Calculated properties

According to DFT (PBEsol), Sc3Ir2Ag3 (P-62m) has an elastic stiffness constant C$_{33}$ of 150.3 GPa, an elastic stiffness constant C$_{44}$ of 50.55 GPa, a polycrystalline Poisson's ratio ν (Hill average) of 0.328, a longitudinal wave speed c$_{L}$ in a polycrystal of 4.310 km/s, a shear sound speed (polycrystalline) of 2.180 km/s and an elastic Debye temperature θ$_{D}$ of 278.5 K. According to DFT (PBEsol), Sc$_{3}$Ir$_{2}$Mg$_{3}$ (P$\bar{6}$2m) has an elastic stiffness constant C$_{33}$ of 129.3 GPa, an elastic stiffness constant C$_{44}$ of 39.59 GPa, a polycrystalline Poisson's ratio ν (Hill average) of 0.338, a longitudinal wave speed c$_{L}$ in a polycrystal of 4.624 km/s, a shear sound speed (polycrystalline) of 2.287 km/s and an elastic Debye temperature θ$_{D}$ of 284.8 K.